Computed values

Within optB88-vdW//rev-vdW-DF2, NH2 adsorbed on Ir(111) precovered with 1.9 hfac per nm² (1.61 nm² cell, hfac: hexafluoroacetylacetonate) (remark: the same calculation in rev-vdW-DF2 missed its lab check on clean surfaces; the layer rearranges into a higher form than its reference, and a lower one may exist) is found to have a reaction energy of formation from gaseous NH3 and gaseous H2 of -0.55 eV.

Within HSE06 (relaxed in HSE06), oxygen interstitial (O_i) in a-InGaZnO4 quenched at a rate of 270 K/ps (at a site where it rests at charge 0 as a peroxide ion, with O bonded to In at 2.15 Å, In at 2.21 Å, Zn at 2.36 Å, and O bonded to Zn at 1.99 Å, Zn at 2.12 Å, Fermi level at the conduction band minimum, against ½O2) (remark: a learned potential made the glass; not checked against measurements, and a related check on crystals missed; one site in one model; a lower form of another sort isn't counted) is found to have a formation energy in charge state -1 of 0.27 eV.

Within r2SCAN+rVV10//rev-vdW-DF2, SiH3SiH2SiH2 adsorbed on Si-terminated tetragonal WSi2(112) precovered with 14.5 Si per nm² (1.24 nm² cell) (remark: the same calculation in rev-vdW-DF2 missed its lab check on clean surfaces; an adsorbed state may be short-lived; the search may have missed a lower arrangement of the layer) is found to have a reaction energy of formation from gaseous SiH4 and gaseous H2 of -1.20 eV and a ΔΔE_ads vs. clean surface (positive = weaker binding) of -0.10 eV.

Within HISS, interstitial H near the interface of SiO2 on the polar faces of Al0.25Ga0.75N (2.4 Å into the amorphous SiO2 from interface 1, the metal face, (0001), of Al0.25Ga0.75N against SiO2, bonded to 1 O at charge +1, bonded to 1 Al + 1 Si at charge -1, Fermi level at the VBM of Al0.25Ga0.75N, against H2 molecules) (remark: one site in one model; its depth differs with its charge; not checked against measurements) is found to have a defect formation energy in charge state -1 of 3.39 eV.

CH3CH(CH2)NC(CH3)NCH(CH3)CH3 adsorbed on Ni/Si-terminated NiSi(010) (axes b < a < c) was studied in optB88-vdW//rev-vdW-DF2 (remark: the same calculation in rev-vdW-DF2 missed its lab check), where its energy of formation from CH4(g), NH3(g) and H2(g) equals 4.27 eV.

Within HISS, H interstitial near the SiO2–Si(001) interface (interface 1, depth 0.6 Å (a-SiO2), coordinated by 2 Si at charge +1 and by 1 Si at charge -1, E_F = Si VBM, H2 reference molecules) (remark: one site in one model; its rebonding leaves an atom further out short of a bond; not checked against measurements) is found to have a defect formation energy in charge state 0 of 1.34 eV.

Within r2SCAN+rVV10, an O vacancy near the interface between amorphous Al2O3 and monolayer WSe2, Al2O3 on top (2.5 Å deep in amorphous Al2O3 from interface 2, site coordinated to 3 Al, E_F = 0 measured from the VBM of 1L WSe2, molecular O2 reference) (remark: one site in one model; not checked against measurements) is found to have a defect formation energy in charge state +1 of 6.56 eV and a defect formation energy in charge state 0 of 6.37 eV.

Within HISS, the hydrogen interstitial (H_i) in the vicinity of the monolayer WS2/a-HfO2 interface (0.4 Å into the monolayer WS2 from interface 1, bonded to 1 O at charge +1, bonded to 1 Hf at charge -1, Fermi level at the VBM of monolayer WS2, against H2 molecules) (remark: one site in one model; its depth differs with its charge; not checked against measurements) is found to have a defect formation energy in charge state -1 of 2.61 eV.

a single H₂O (molecular or dissociated into 2 OH) in a-GaZnO (Ga:Zn = 1:2) (mean of near-void sites, E_F at the CBM, against H₂O vapour) was studied in r2SCAN (remark: a learned potential made the glass; not checked against measurements, and a related check on crystals missed; without dispersion), where its formation energy for the two-OH form at charge 0 equals -1.40 eV and its formation enthalpy, charge 0, molecule intact equals -0.98 eV.

As replacing Ga near the interface between an Al2O3 overlayer and In0.5Ga0.5As(110) (0.9 Å into the In0.5Ga0.5As from interface 2, the lower (110) face of In0.5Ga0.5As against Al2O3, at a site bonded to 3 As + 1 O, Fermi level at the VBM of In0.5Ga0.5As, against grey As and α-Ga) was studied in HSE06 (remark: one site in one model; includes a wider rearrangement of the stack; not converged with the cell's size; a hybrid's energy for a metal is a doubtful reference; not checked against measurements), where its defect formation energy in charge state -1 equals 1.79 eV.

Within rev-vdW-DF2, CH2C(C)O on η2-CuAl(001), Al/Cu termination, axes chosen so that b < c < a (remark: this method missed its lab check) is found to have an energy of formation from CH4(g), H2O(g) and H2(g) of 2.91 eV.

Within rev-vdW-DF2, SiH2CH3 adsorbed on Si-terminated CoSi2(111) precovered with 6.3 CH2CHCH2 per nm² (1.12 nm² cell) (remark: this method missed its lab check on clean surfaces; the surface itself rearranges; the layer rearranges into a higher form than its reference, and a lower one may exist; the search may have missed a lower arrangement of the layer) is found to have an energy of formation from CH4(g), SiH4(g) and H2(g) of 0.73 eV and a ΔΔE_ads vs. clean surface (positive = weaker binding) of 1.36 eV.

Within HISS, substitutional N on an O site near the amorphous Al2O3/amorphous InGaZn4O7 interface (0.3 Å into the amorphous Al2O3 from interface 1, at a site bonded to 1 Al + 1 Ga + 2 Zn, Fermi level at the VBM of amorphous InGaZn4O7, against N2 molecules and O2 molecules) (remark: one site in one model; includes a wider rearrangement of the stack; not converged with the cell's size; not checked against measurements) is found to have a defect formation energy in charge state +4 of -1.62 eV, a defect formation energy in charge state +3 of 0.35 eV and a defect formation energy in charge state +2 of 1.49 eV.

atomic Al adsorbed on Al/Ir-terminated IrAl(110) precovered with 3.9 Al per nm² (surface cell area 1.02 nm²) was studied in optB88-vdW//rev-vdW-DF2 (remark: the same calculation in rev-vdW-DF2 missed its lab check on clean surfaces), where its formation energy, Al(s) reference equals -0.23 eV and its ΔΔE_ads vs. clean surface (positive = weaker binding) equals 0.68 eV.

interstitial N near the interface of amorphous Al2O3 on amorphous InGa3Zn2O8 (0.7 Å into the amorphous InGa3Zn2O8 from interface 2, bonded to 1 In + 2 O at charge +3, bonded to 1 Ga + 1 O + 2 Zn at charge -1, Fermi level at the VBM of amorphous InGa3Zn2O8, against N2 molecules) was studied in HSE06 (remark: one site in one model; includes a wider rearrangement of the stack; not converged with the cell's size; not checked against measurements), where its defect formation energy in charge state +3 equals -3.19 eV.

Within RPBE//rev-vdW-DF2, AlH2Cp adsorbed on Al-terminated D023-ZrAl3(110) (remark: the same calculation in rev-vdW-DF2 missed its lab check) is found to have a formation energy (against AlH2Cp(g)) of -1.56 eV and a reaction energy of formation from solid aluminum, gaseous CH4 and gaseous H2 of 5.60 eV.

CHCHCHCHCH on Al-terminated Ni2Al3(10-11) was studied in rev-vdW-DF2 (remark: this method missed its lab check), where its reaction energy of formation from gaseous CH4 and gaseous H2 equals 4.51 eV.

CH3CHI on Rh(111) with 1.3 hfac nm⁻² preadsorbed (1.57 nm² cell, hfac: hexafluoroacetylacetonate) was studied in RPBE//rev-vdW-DF2 (remark: the same calculation in rev-vdW-DF2 missed its lab check on clean surfaces), where its energy of formation from CH4(g), HI(g) and H2(g) equals 1.61 eV.

Within DD-PBE0, an intact N2 molecule in the interstitial space of amorphous In–Ga–Zn oxide (In/Ga/Zn = 1/1/2) (void-adjacent site where it sits as molecular N2 in charge state 0, neither N bonded to a metal, E_F at the CBM, relative to N2 gas) (remark: a learned potential made the glass; not checked against measurements; without dispersion; one site in one model) is found to have a formation energy in charge state 0 of 0.93 eV.

Within r2SCAN+rVV10//rev-vdW-DF2, HCOO adsorbed on a Ru(0001) slab already carrying 3.1 Me-amd per nm² (1.59 nm² cell, Me-amd: N,N'-dimethylacetamidinate) (remark: the same calculation in rev-vdW-DF2 missed its lab check on clean surfaces) is found to have an energy of formation from H2O(g), CH4(g) and H2(g) of 0.91 eV.

Within HSE06, C at the Si site near the SiO2/polar 4H-SiC interfaces, model no. 3 (1.6 Å into the 4H-SiC from interface 2, the C face, (000-1), of 4H-SiC against SiO2, at a site bonded to 4 C, Fermi level at the VBM of 4H-SiC, against graphite and Si) (remark: one site in one model; not checked against measurements) is found to have a defect formation energy in charge state +2 of 1.39 eV, a defect formation energy in charge state +1 of 1.54 eV, a defect formation energy in charge state 0 of 1.68 eV and a defect formation energy in charge state -1 of 5.51 eV.

Within r2SCAN, O at an interstitial site in amorphous In-Ga-Zn oxide (In:Ga:Zn = 4:1:1 at. ratio) (at a site where it rests at charge 0 as a peroxide ion, with O bonded to Ga at 1.94 Å, Zn at 2.11 Å, In at 2.47 Å, and O bonded to In at 2.25 Å, In at 2.29 Å, Fermi level at the conduction band minimum, against ½O2) (remark: a learned potential made the glass; not checked against measurements, and a related check on crystals missed; a single hole may be bound too weakly; one site in one model) is found to have a formation energy in charge state -1 of 0.02 eV.

Within rev-vdW-DF2, SiCl3 adsorbed on Cl-precovered (4.4 nm⁻²) Si-terminated Mo3Si(110) (surface cell area 1.35 nm²) (remark: this method missed its lab check on clean surfaces) is found to have an energy of formation from HCl(g), SiH4(g) and H2(g) of -3.88 eV and a ΔΔE_ads vs. clean surface (positive = weaker binding) of -0.15 eV.

Within optB88-vdW//rev-vdW-DF2, NH2 on Mo(321) with 3.0 preadsorbed (CH3)3CN per nm² (surface cell area 1.67 nm²) (remark: the same calculation in rev-vdW-DF2 missed its lab check on clean surfaces; the layer has a lower arrangement that the search missed; the search may have missed a lower arrangement of the layer) is found to have a reaction energy of formation from gaseous NH3 and gaseous H2 of -1.55 eV.